Relaxed structures from a DFT study of interstitial H near the interface of pseudomorphic Si on Si0.75Ge0.25(001)

They can include metastable forms and reference structures, such as a clean host or a free molecule. Learned potentials proposed many of the starting structures, and made any amorphous part.

A periodic cell (Ge30HSi210, charge +1), relaxed in r2SCAN:
241
Lattice="12.287 0 0 0 12.287 0 0 0 32.6992" pbc="T T T"
Si 7.987 0.608 0.683
Si 11.67 1.874 0.689
Si 3.065 3.064 0.708
Si 6.741 4.33 0.686
Ge 10.44 5.53 0.709
Si 1.846 6.75 0.706
Si 5.52 8.002 0.704
Ge 9.205 9.222 0.71
Ge 0.634 10.408 0.688
Si 4.308 11.675 0.712
Si 2.428 4.899 2.049
Si 6.162 6.168 2.042
Ge 0.012 0.029 2.072
Si 3.691 1.231 2.066
Ge 7.377 2.47 2.067
Si 11.071 3.673 2.089
Si 9.841 7.38 2.105
Si 1.241 8.563 2.094
Si 4.902 9.832 2.075
Si 8.55 11.084 2.072
Si 1.878 0.621 3.442
Si 5.519 1.82 3.434
Si 9.248 3.067 3.447
Si 0.607 4.319 3.436
Ge 4.287 5.552 3.414
Si 7.984 6.778 3.413
Si 3.067 9.225 3.442
Si 6.732 10.455 3.437
Si 11.687 7.972 3.451
Ge 10.399 11.682 3.469
Si 6.144 0.011 4.802
Ge 1.22 2.462 4.835
Ge 4.913 3.665 4.84
Ge 8.612 4.929 4.817
Si 0.003 6.138 4.823
Si 3.642 7.391 4.806
Si 7.364 8.601 4.755
Si 11.069 9.806 4.788
Si 2.485 11.082 4.787
Si 9.813 1.267 4.851
Si 7.963 0.666 6.167
Si 11.64 1.849 6.226
Si 3.059 3.082 6.238
Si 6.769 4.296 6.213
Si 10.476 5.519 6.208
Si 1.838 6.748 6.181
Ge 5.529 7.963 6.155
Ge 9.219 9.169 6.158
Ge 0.615 10.475 6.168
Si 4.297 11.734 6.151
Si 1.199 8.586 7.511
Ge 4.926 9.886 7.532
Ge 8.632 11.102 7.537
Si 12.283 0.034 7.588
Si 3.687 1.242 7.567
Si 7.372 2.472 7.566
Si 11.059 3.69 7.587
Si 2.449 4.924 7.571
Si 6.136 6.115 7.562
Si 9.813 7.32 7.567
Si 1.845 0.645 8.925
Si 5.526 1.883 8.914
Si 9.21 3.062 8.936
Si 0.619 4.308 8.942
Si 4.309 5.495 8.918
Si 7.972 6.705 8.907
Ge 11.66 7.991 8.944
Ge 3.008 9.266 8.901
Si 6.777 10.498 8.898
Si 10.471 11.688 8.961
Ge 7.432 8.634 10.242
Ge 6.175 0.042 10.304
Si 9.825 1.227 10.3
Si 1.258 2.478 10.291
Si 4.899 3.68 10.317
Si 8.578 4.895 10.291
Si 0.026 6.133 10.315
Ge 3.623 7.343 10.279
Si 11.053 9.854 10.341
Si 2.387 11.1 10.303
Si 5.436 8.277 11.475
Si 8.035 0.612 11.708
Ge 11.698 1.81 11.672
Si 3.064 3.087 11.684
Si 6.776 4.216 11.661
Ge 10.428 5.548 11.665
Si 1.814 6.744 11.728
Si 9.228 9.243 11.713
Si 0.607 10.443 11.694
Ge 4.244 11.734 11.67
H 5.902 7.046 12.37
Si 1.238 8.61 13.043
Si 3.636 1.271 13.075
Si 7.407 2.428 13.064
Ge 11.063 3.683 13.098
Si 2.462 4.907 13.062
Si 9.797 7.392 13.052
Ge 4.895 9.884 13.129
Si 8.618 11.065 13.075
Si 0.01 12.248 13.083
Si 6.252 5.815 13.303
Si 1.842 0.575 14.432
Ge 5.527 1.829 14.444
Si 0.653 4.292 14.439
Ge 11.659 8.015 14.427
Si 10.456 11.657 14.434
Si 9.192 3.084 14.457
Si 4.258 5.486 14.495
Si 8.042 6.749 14.499
Si 3.033 9.184 14.465
Si 6.807 10.449 14.464
Ge 9.816 1.219 15.823
Ge 1.242 2.433 15.825
Si 8.619 4.897 15.85
Ge 0.021 6.123 15.833
Si 3.698 7.367 15.822
Si 7.375 8.597 15.82
Si 11.048 9.856 15.83
Si 2.453 11.04 15.81
Si 6.143 12.251 15.836
Si 4.919 3.675 15.86
Si 7.957 0.593 17.203
Si 11.669 1.837 17.215
Si 3.095 3.061 17.215
Si 6.764 4.302 17.191
Si 10.443 5.506 17.212
Si 1.88 6.758 17.204
Si 5.536 7.984 17.175
Si 9.217 9.21 17.177
Si 0.613 10.446 17.174
Si 4.291 11.651 17.172
Si 3.696 1.207 18.541
Si 7.369 2.45 18.541
Si 6.147 6.144 18.537
Si 9.832 7.368 18.535
Si 1.235 8.605 18.533
Si 4.913 9.82 18.533
Si 8.595 11.043 18.542
Si 0.003 12.277 18.544
Si 11.06 3.674 18.56
Si 2.47 4.908 18.55
Si 1.847 0.606 19.891
Si 5.531 1.833 19.895
Si 9.211 3.061 19.896
Si 0.621 4.297 19.896
Si 4.309 5.526 19.896
Si 7.989 6.757 19.888
Si 11.678 7.982 19.882
Si 3.073 9.212 19.89
Si 6.754 10.433 19.891
Si 10.443 11.661 19.888
Si 9.829 1.217 21.241
Si 1.234 2.451 21.241
Si 4.918 3.68 21.243
Si 8.6 4.91 21.239
Si 0.003 6.142 21.239
Si 3.687 7.37 21.241
Si 7.371 8.595 21.243
Si 11.06 9.821 21.238
Si 2.462 11.054 21.243
Si 6.147 12.278 21.242
Si 7.989 0.605 22.593
Si 11.674 1.838 22.588
Si 3.074 3.069 22.591
Si 6.76 4.295 22.592
Si 10.445 5.526 22.587
Si 1.844 6.756 22.59
Si 5.529 7.982 22.593
Si 9.216 9.21 22.59
Si 0.615 10.44 22.588
Si 4.303 11.67 22.592
Si 3.688 1.226 23.941
Si 7.375 2.451 23.94
Si 11.059 3.682 23.938
Si 2.457 4.912 23.939
Si 6.144 6.139 23.941
Si 9.83 7.367 23.939
Si 1.229 8.599 23.941
Si 4.916 9.827 23.941
Si 8.603 11.052 23.943
Si 0.001 12.284 23.94
Si 1.843 0.614 25.289
Si 5.53 1.84 25.289
Si 9.216 3.067 25.289
Si 0.614 4.3 25.289
Si 4.3 5.526 25.289
Si 7.988 6.753 25.289
Si 11.672 7.984 25.29
Si 3.072 9.215 25.288
Si 6.759 10.44 25.291
Si 10.445 11.671 25.292
Si 9.831 1.228 26.643
Si 1.229 2.458 26.64
Si 4.915 3.683 26.637
Si 8.599 4.909 26.64
Si 12.286 6.142 26.641
Si 3.686 7.371 26.636
Si 7.375 8.597 26.639
Si 11.059 9.828 26.641
Si 2.458 11.059 26.638
Si 6.143 12.284 26.64
Si 7.983 0.613 27.989
Si 11.675 1.846 27.992
Si 3.073 3.073 27.988
Si 6.755 4.296 27.989
Si 10.441 5.525 27.989
Si 1.844 6.76 27.987
Si 5.529 7.983 27.983
Si 9.215 9.216 27.99
Si 0.617 10.445 27.987
Si 4.299 11.673 27.99
Si 0.005 0.001 29.337
Si 3.686 1.232 29.342
Si 7.366 2.454 29.342
Si 11.058 3.687 29.347
Si 2.459 4.918 29.337
Si 6.136 6.14 29.336
Si 9.824 7.369 29.335
Si 1.233 8.604 29.337
Si 4.918 9.825 29.331
Si 8.6 11.06 29.341
Si 1.845 0.616 30.692
Si 5.524 1.845 30.699
Si 9.208 3.069 30.69
Si 0.621 4.306 30.689
Si 4.295 5.532 30.696
Si 7.976 6.759 30.681
Si 11.671 7.983 30.676
Si 3.082 9.211 30.687
Si 6.753 10.446 30.686
Si 10.447 11.681 30.684
Si 9.832 1.231 32.046
Si 1.23 2.462 32.042
Si 8.574 4.913 32.025
Si 0.02 6.156 32.032
Si 7.343 8.596 32.03
Si 11.055 9.827 32.009
Si 2.495 11.063 32.028
Si 6.141 12.285 32.045
Si 4.901 3.69 32.051
Si 3.684 7.373 32.054

A periodic cell (Ge30HSi210, charge +1), relaxed in r2SCAN:
241
Lattice="12.287 0 0 0 12.287 0 0 0 32.6992" pbc="T T T"
Si 7.992 0.598 0.686
Si 11.674 1.866 0.69
Si 3.069 3.055 0.708
Si 6.745 4.321 0.688
Ge 10.443 5.521 0.712
Si 1.849 6.741 0.705
Si 5.524 7.993 0.703
Ge 9.209 9.214 0.711
Ge 0.638 10.4 0.687
Si 4.313 11.666 0.711
Si 2.432 4.89 2.048
Si 6.165 6.159 2.043
Ge 0.018 0.02 2.073
Si 3.698 1.22 2.065
Ge 7.381 2.46 2.07
Si 11.073 3.662 2.092
Si 9.844 7.372 2.106
Si 1.244 8.553 2.093
Si 4.906 9.822 2.073
Si 8.556 11.073 2.074
Si 1.887 0.607 3.44
Si 5.524 1.806 3.437
Si 0.611 4.309 3.436
Ge 4.291 5.541 3.414
Si 7.988 6.766 3.414
Si 3.071 9.21 3.439
Si 6.737 10.441 3.435
Si 9.251 3.05 3.451
Si 11.691 7.963 3.453
Ge 10.409 11.667 3.47
Ge 1.231 2.45 4.828
Ge 4.917 3.652 4.84
Ge 8.617 4.916 4.817
Si 0.008 6.129 4.823
Si 3.647 7.378 4.806
Si 7.368 8.589 4.757
Si 11.079 9.794 4.796
Si 2.49 11.063 4.785
Si 6.148 12.28 4.803
Si 9.818 1.247 4.855
Si 4.303 11.704 6.148
Si 7.968 0.633 6.172
Si 11.656 1.829 6.215
Si 3.063 3.071 6.239
Si 6.774 4.282 6.212
Si 10.482 5.51 6.207
Si 1.843 6.739 6.182
Ge 5.533 7.951 6.156
Ge 9.223 9.159 6.158
Ge 0.63 10.454 6.179
Si 3.681 1.214 7.549
Si 1.223 8.57 7.532
Ge 4.929 9.864 7.545
Si 0.005 0.02 7.587
Si 7.378 2.45 7.554
Si 11.084 3.673 7.566
Si 2.454 4.916 7.572
Si 6.142 6.101 7.561
Si 9.819 7.312 7.566
Ge 8.623 11.07 7.561
Si 1.852 0.628 8.93
Si 5.53 1.827 8.885
Si 9.241 3.023 8.9
Si 0.624 4.301 8.944
Si 4.309 5.5 8.918
Si 7.974 6.708 8.903
Ge 11.665 7.984 8.942
Ge 3.036 9.226 8.937
Si 6.776 10.438 8.933
Si 10.479 11.671 8.958
Si 8.637 4.877 10.225
Ge 6.175 0.007 10.305
Si 9.838 1.209 10.296
Si 1.266 2.471 10.291
Si 4.866 3.632 10.255
Si 0.025 6.129 10.316
Ge 3.679 7.329 10.339
Ge 7.399 8.579 10.308
Si 11.062 9.847 10.341
Si 2.399 11.083 10.306
Si 6.855 3.981 11.444
Si 8.043 0.584 11.697
Ge 11.704 1.806 11.671
Si 3.068 3.081 11.695
Ge 10.428 5.548 11.675
Si 1.817 6.743 11.721
Si 5.521 8.028 11.694
Si 9.233 9.238 11.703
Si 0.613 10.439 11.696
Ge 4.252 11.707 11.682
H 6.481 5.194 12.41
Si 1.245 8.609 13.047
Si 3.638 1.256 13.072
Si 7.418 2.393 13.068
Ge 11.07 3.681 13.096
Si 2.461 4.92 13.062
Si 9.795 7.406 13.055
Ge 4.908 9.849 13.12
Si 8.62 11.05 13.079
Si 0.012 12.245 13.084
Si 6.046 6.438 13.315
Si 1.839 0.584 14.435
Ge 5.514 1.851 14.44
Si 9.191 3.107 14.449
Si 0.654 4.3 14.44
Ge 11.661 8.022 14.428
Si 10.453 11.667 14.433
Si 4.236 5.542 14.505
Si 8.026 6.817 14.507
Si 3.035 9.205 14.471
Si 6.794 10.47 14.468
Ge 9.809 1.236 15.819
Ge 1.241 2.444 15.825
Si 4.924 3.718 15.839
Si 8.586 4.929 15.823
Ge 0.016 6.132 15.835
Si 11.048 9.868 15.832
Si 2.449 11.056 15.814
Si 6.141 12.278 15.836
Si 3.664 7.4 15.852
Si 7.382 8.649 15.852
Si 7.954 0.612 17.205
Si 11.664 1.852 17.212
Si 3.101 3.085 17.199
Si 6.758 4.322 17.189
Si 10.422 5.521 17.193
Si 1.858 6.773 17.226
Si 5.53 8.004 17.181
Si 9.226 9.238 17.199
Si 0.61 10.461 17.178
Si 4.29 11.67 17.171
Si 12.284 0.006 18.544
Si 3.695 1.229 18.535
Si 7.365 2.469 18.539
Si 6.142 6.161 18.539
Si 9.828 7.379 18.536
Si 1.224 8.623 18.545
Si 4.909 9.84 18.538
Si 11.049 3.692 18.55
Si 2.466 4.918 18.552
Si 8.595 11.068 18.554
Si 1.845 0.623 19.886
Si 5.529 1.848 19.893
Si 9.208 3.075 19.896
Si 0.613 4.307 19.891
Si 4.306 5.538 19.897
Si 7.986 6.769 19.89
Si 11.67 7.992 19.89
Si 3.07 9.227 19.893
Si 6.752 10.447 19.895
Si 10.442 11.679 19.897
Si 6.144 0.005 21.244
Si 9.827 1.233 21.246
Si 1.228 2.462 21.239
Si 4.916 3.691 21.244
Si 8.597 4.922 21.24
Si 0.001 6.15 21.241
Si 3.685 7.381 21.242
Si 7.369 8.606 21.245
Si 11.054 9.833 21.243
Si 2.458 11.069 21.242
Si 7.987 0.615 22.595
Si 11.673 1.847 22.591
Si 3.07 3.078 22.59
Si 6.759 4.303 22.593
Si 10.444 5.533 22.588
Si 1.843 6.763 22.591
Si 5.527 7.99 22.594
Si 9.213 9.218 22.594
Si 0.613 10.449 22.589
Si 4.3 11.679 22.593
Si 12.286 0.003 23.941
Si 3.685 1.234 23.941
Si 7.373 2.459 23.942
Si 11.058 3.69 23.941
Si 2.456 4.919 23.941
Si 6.143 6.145 23.942
Si 9.829 7.373 23.941
Si 1.228 8.606 23.941
Si 4.915 9.834 23.941
Si 8.601 11.06 23.946
Si 1.842 0.618 25.29
Si 5.529 1.844 25.29
Si 9.216 3.071 25.291
Si 0.614 4.303 25.291
Si 4.3 5.529 25.29
Si 7.988 6.756 25.291
Si 11.672 7.988 25.291
Si 3.072 9.219 25.289
Si 6.757 10.444 25.293
Si 10.445 11.674 25.294
Si 6.142 0 26.641
Si 9.831 1.23 26.645
Si 1.229 2.461 26.642
Si 4.915 3.685 26.639
Si 8.6 4.911 26.641
Si -0.001 6.145 26.642
Si 3.686 7.373 26.636
Si 7.375 8.599 26.64
Si 11.06 9.83 26.642
Si 2.458 11.062 26.639
Si 7.984 0.613 27.991
Si 11.676 1.845 27.994
Si 3.075 3.072 27.99
Si 6.756 4.295 27.991
Si 10.443 5.524 27.99
Si 1.846 6.759 27.988
Si 5.531 7.982 27.984
Si 9.216 9.215 27.991
Si 0.618 10.444 27.988
Si 4.3 11.673 27.992
Si 0.006 -0.001 29.338
Si 3.688 1.23 29.343
Si 7.368 2.452 29.343
Si 11.059 3.685 29.348
Si 2.461 4.916 29.338
Si 6.137 6.138 29.337
Si 9.826 7.367 29.336
Si 1.234 8.602 29.339
Si 4.919 9.823 29.332
Si 8.602 11.059 29.341
Si 1.847 0.611 30.693
Si 5.527 1.84 30.701
Si 9.211 3.064 30.692
Si 0.623 4.301 30.69
Si 4.298 5.527 30.696
Si 7.978 6.754 30.683
Si 11.673 7.978 30.677
Si 3.084 9.207 30.687
Si 6.756 10.441 30.686
Si 10.45 11.677 30.685
Si 9.835 1.225 32.048
Si 1.233 2.456 32.043
Si 8.576 4.907 32.027
Si 0.021 6.149 32.033
Si 7.346 8.59 32.03
Si 11.058 9.822 32.009
Si 2.498 11.058 32.028
Si 6.146 12.279 32.046
Si 4.904 3.684 32.052
Si 3.686 7.368 32.054

A periodic cell (Ge30HSi210, charge +1), relaxed in r2SCAN:
241
Lattice="12.287 0 0 0 12.287 0 0 0 32.6992" pbc="T T T"
Si 7.993 0.607 0.687
Si 11.674 1.876 0.692
Si 3.071 3.066 0.711
Si 6.746 4.331 0.69
Ge 10.444 5.531 0.714
Si 1.851 6.752 0.709
Si 5.524 8.002 0.706
Ge 9.21 9.223 0.714
Ge 0.639 10.409 0.692
Si 4.314 11.677 0.716
Si 6.167 6.172 2.047
Ge 0.016 0.033 2.076
Si 3.7 1.235 2.071
Ge 7.384 2.472 2.071
Si 11.076 3.675 2.095
Si 2.435 4.903 2.052
Si 9.845 7.383 2.111
Si 1.247 8.565 2.101
Si 4.907 9.833 2.078
Si 8.556 11.085 2.079
Si 1.887 0.621 3.443
Si 5.531 1.821 3.442
Si 0.618 4.322 3.44
Ge 4.297 5.553 3.421
Si 7.993 6.778 3.421
Si 6.739 10.451 3.441
Si 9.256 3.063 3.454
Si 11.696 7.972 3.458
Si 3.077 9.225 3.451
Ge 10.411 11.678 3.477
Si 6.15 0.008 4.807
Ge 1.234 2.466 4.835
Ge 4.929 3.671 4.849
Ge 8.622 4.929 4.824
Si 0.013 6.141 4.83
Si 3.656 7.392 4.817
Si 7.371 8.602 4.766
Si 11.082 9.806 4.803
Si 2.491 11.085 4.794
Si 9.82 1.264 4.861
Si 7.97 0.649 6.175
Si 11.657 1.851 6.223
Si 3.076 3.081 6.241
Si 6.788 4.301 6.231
Si 10.49 5.52 6.214
Si 1.853 6.751 6.191
Ge 5.546 7.959 6.174
Ge 9.23 9.17 6.167
Ge 0.635 10.466 6.187
Si 4.304 11.734 6.155
Si 1.228 8.583 7.542
Ge 4.921 9.889 7.537
Si 0.008 0.04 7.589
Si 3.701 1.247 7.575
Si 7.378 2.461 7.566
Si 11.072 3.688 7.586
Si 2.472 4.927 7.572
Si 6.161 6.119 7.594
Si 9.82 7.321 7.572
Ge 8.621 11.088 7.561
Si 1.861 0.635 8.928
Si 5.54 1.882 8.93
Si 9.222 3.051 8.925
Si 0.645 4.294 8.932
Si 4.324 5.497 8.936
Si 8.011 6.72 8.949
Ge 11.673 7.987 8.948
Ge 3.051 9.229 8.947
Si 6.765 10.466 8.922
Si 10.482 11.692 8.957
Ge 6.179 0.033 10.307
Si 9.829 1.228 10.3
Si 1.283 2.476 10.294
Si 4.938 3.695 10.33
Si 8.609 4.873 10.288
Si 0.082 6.132 10.301
Ge 3.731 7.344 10.344
Ge 7.394 8.63 10.303
Si 11.077 9.871 10.332
Si 2.415 11.094 10.306
Ge 10.515 5.469 11.627
Si 8.024 0.654 11.708
Ge 11.716 1.796 11.661
Si 3.09 3.086 11.687
Si 6.784 4.322 11.695
Si 1.866 6.735 11.712
Si 5.586 7.956 11.735
Si 9.234 9.333 11.679
Si 0.63 10.441 11.685
Ge 4.271 11.693 11.686
H 8.354 6.825 11.956
Si 9.516 7.316 12.867
Si 7.385 2.487 13.045
Si 1.23 8.591 13.02
Si 3.649 1.254 13.066
Ge 11.081 3.655 13.117
Si 2.462 4.903 13.07
Si 6.146 6.126 13.112
Ge 4.907 9.802 13.094
Si 8.599 11.108 13.075
Si 0.011 12.239 13.079
Si 1.845 0.574 14.422
Ge 5.527 1.847 14.437
Si 9.174 3.098 14.449
Si 0.663 4.274 14.446
Si 4.287 5.516 14.437
Ge 11.629 7.99 14.38
Si 10.443 11.674 14.429
Si 7.931 6.751 14.534
Si 3.031 9.18 14.464
Si 6.783 10.45 14.459
Ge 9.802 1.237 15.82
Ge 1.245 2.423 15.83
Si 4.909 3.71 15.826
Si 8.589 4.912 15.842
Ge 12.274 6.119 15.809
Si 3.675 7.353 15.802
Si 7.356 8.617 15.838
Si 11.002 9.841 15.792
Si 2.439 11.035 15.795
Si 6.132 12.261 15.821
Si 0.595 10.428 17.144
Si 7.944 0.596 17.195
Si 11.659 1.84 17.209
Si 3.103 3.07 17.198
Si 6.745 4.301 17.184
Si 10.419 5.505 17.2
Si 1.866 6.765 17.19
Si 5.509 7.99 17.172
Si 9.201 9.217 17.184
Si 4.282 11.656 17.16
Si 3.685 1.212 18.529
Si 7.351 2.453 18.534
Si 2.448 4.908 18.534
Si 6.13 6.148 18.527
Si 9.816 7.369 18.528
Si 1.209 8.602 18.52
Si 4.888 9.825 18.526
Si 8.582 11.053 18.541
Si 12.264 12.267 18.522
Si 11.047 3.679 18.553
Si 1.832 0.6 19.869
Si 5.519 1.831 19.89
Si 9.197 3.062 19.887
Si 0.607 4.298 19.889
Si 4.293 5.531 19.883
Si 7.975 6.759 19.881
Si 11.661 7.981 19.879
Si 3.055 9.215 19.883
Si 6.738 10.434 19.883
Si 10.43 11.664 19.887
Si 9.818 1.223 21.236
Si 1.217 2.447 21.226
Si 4.902 3.682 21.231
Si 8.587 4.912 21.231
Si 12.278 6.144 21.235
Si 3.67 7.372 21.232
Si 7.356 8.596 21.236
Si 11.045 9.822 21.234
Si 2.442 11.057 21.234
Si 6.133 12.278 21.237
Si 7.979 0.606 22.587
Si 11.663 1.84 22.583
Si 3.06 3.065 22.579
Si 6.747 4.298 22.583
Si 10.434 5.527 22.581
Si 1.832 6.758 22.586
Si 5.517 7.983 22.585
Si 9.204 9.211 22.586
Si 0.602 10.441 22.585
Si 4.29 11.669 22.585
Si 12.276 -0.001 23.935
Si 3.676 1.227 23.933
Si 7.363 2.454 23.932
Si 11.05 3.686 23.933
Si 2.446 4.912 23.931
Si 6.132 6.14 23.934
Si 9.82 7.369 23.934
Si 1.219 8.602 23.937
Si 4.904 9.827 23.935
Si 8.593 11.054 23.939
Si 1.835 0.615 25.285
Si 5.522 1.841 25.283
Si 9.208 3.069 25.283
Si 0.607 4.301 25.285
Si 4.291 5.525 25.282
Si 7.979 6.754 25.285
Si 11.664 7.986 25.286
Si 3.064 9.216 25.286
Si 6.75 10.441 25.287
Si 10.438 11.672 25.289
Si 6.135 -0.001 26.636
Si 9.823 1.231 26.64
Si 1.223 2.46 26.637
Si 4.908 3.685 26.633
Si 8.592 4.911 26.636
Si 12.28 6.145 26.638
Si 3.678 7.372 26.631
Si 7.367 8.599 26.635
Si 11.053 9.83 26.639
Si 2.453 11.062 26.636
Si 7.979 0.615 27.987
Si 11.67 1.847 27.99
Si 3.07 3.074 27.987
Si 6.75 4.297 27.987
Si 10.437 5.526 27.986
Si 1.84 6.761 27.986
Si 5.525 7.983 27.98
Si 9.211 9.217 27.988
Si 0.614 10.446 27.986
Si 4.295 11.675 27.989
Si 0.003 0.004 29.337
Si 3.684 1.235 29.342
Si 7.364 2.457 29.341
Si 11.055 3.69 29.346
Si 2.457 4.92 29.335
Si 6.133 6.143 29.335
Si 9.822 7.371 29.334
Si 1.231 8.607 29.338
Si 4.915 9.828 29.33
Si 8.598 11.063 29.34
Si 1.845 0.618 30.693
Si 5.525 1.847 30.701
Si 9.209 3.07 30.691
Si 0.621 4.307 30.69
Si 4.295 5.533 30.696
Si 7.976 6.761 30.682
Si 11.671 7.985 30.677
Si 3.082 9.213 30.688
Si 6.753 10.447 30.686
Si 10.448 11.682 30.684
Si 6.145 0 32.047
Si 9.834 1.234 32.047
Si 1.232 2.466 32.044
Si 8.575 4.916 32.027
Si 0.02 6.159 32.035
Si 7.344 8.598 32.032
Si 11.057 9.83 32.011
Si 2.497 11.067 32.031
Si 4.904 3.693 32.053
Si 3.685 7.376 32.055
